Calculated properties

InZrCN, (110) surface slab, about 9 Å thick (on the ordered crystal's own axes), with Tl for the outermost In by DFT (PBE) => theoretical band gap 0.0 eV